DFT results

Task: estimate the PBEsol result for trigonal K2GeF6 (+0.75% [0001] uniaxial strain).
Answer: avg. transverse strain εT -0.122 %

Q: What does PBEsol give for AuCu2 [I4/mmm, #139] (-1% [110] uniaxial strain)?
A: The avg. transverse strain εT is 0.353 %.

Task: estimate the PBEsol result for SrMg2Bi2 [P-3m1, #164] (+1.2% [11-20] uniaxial strain).
Answer: avg. transverse strain εT -0.310 %

Task: estimate the PBE result for Ga2AlSbAs2 [P3m1, #156] (-2% [11-20] uniaxial strain).
Answer: avg. transverse strain εT 0.473 %

Q: What does r2SCAN give for 8H-SiC [P6_3mc, #186] (-4.5% [0001] uniaxial strain)?
A: The avg. transverse strain εT is 0.463 %.

Q: What does PBEsol give for GaAl3N4 [P3m1, #156] (-0.8% [0001] uniaxial strain)?
A: The avg. transverse strain εT is 0.167 %.

Q: What does PBEsol give for Cu2Mn2AsSb [P4mm, #99] (-1.2% [001] uniaxial strain) (remark: not the ground state)?
A: The avg. transverse strain εT is 0.619 %.

Task: estimate the PBE result for ScGaZnO4 [R3m, #160] (-3% [11-20] uniaxial strain).
Answer: avg. transverse strain εT 0.977 %

Task: estimate the PBEsol result for BaSr2Ti3O9 [P4/mmm, #123] (+3% [110] uniaxial strain).
Answer: avg. transverse strain εT -0.659 %

Task: estimate the PBEsol result for Mo3CrN4 [P-3m1, #164] (+0.8% [1-100] uniaxial strain).
Answer: avg. transverse strain εT -0.188 %

Q: What does PBE+D3(BJ) give for BiSb3Te6 [R3m] (-1.2% uniaxial strain along [1-100])?
A: The avg. transverse strain εT is 0.400 %.

Task: estimate the LDA result for Ti4NbN5 [R-3m, #166] (+1.5% [0001] uniaxial strain).
Answer: avg. transverse strain εT -0.431 %

Task: estimate the PBEsol result for Y2PCl3 [P4/mmm, #123] (+3% [110] uniaxial strain).
Answer: avg. transverse strain εT -0.660 %

Q: What does PBE+D3(BJ) give for Li2PNbS6 [R3, #146] (-1% [1-100] uniaxial strain)?
A: The avg. transverse strain εT is 0.256 %.

Task: estimate the PBEsol result for Mg3Cd5 [P3m1] (+1.5% uniaxial strain along [1-100]).
Answer: avg. transverse strain εT -0.450 %

Task: estimate the r2SCAN result for Cd4Hg2SSe5 [P3m1] (-1% uniaxial strain along [0001]).
Answer: avg. transverse strain εT 0.322 %

Task: estimate the r2SCAN result for beta-Pt2Si (+1.2% [0001] uniaxial strain).
Answer: avg. transverse strain εT -0.429 %

Task: estimate the PBE result for Sn3Ge3As8 [R3, #146] (-3% [0001] uniaxial strain).
Answer: avg. transverse strain εT 0.935 %

Q: What does PBE give for CdHgBeTe3 [P3m1, #156] (-0.75% [1-100] uniaxial strain)?
A: The avg. transverse strain εT is 0.227 %.

Q: What does PBE give for Pb2CGe [P6_3mc, #186] (+2.4% [1-100] uniaxial strain)?
A: The avg. transverse strain εT is -0.791 %.

Task: estimate the PBE result for GaAl2PAs2 [P3m1, #156] (+0.75% [0001] uniaxial strain).
Answer: avg. transverse strain εT -0.139 %

Q: What does PBEsol give for RbLaS2 [R-3m, #166] (+1.6% [0001] uniaxial strain)?
A: The avg. transverse strain εT is -0.353 %.

Task: estimate the PBEsol result for Co2ZrSi2 [I4/mmm, #139] (-1.5% [110] uniaxial strain).
Answer: avg. transverse strain εT 0.336 %

Q: What does r2SCAN give for Ta2Nb2VMoN6 [P-6, #174] (+1% [0001] uniaxial strain)?
A: The avg. transverse strain εT is -0.206 %.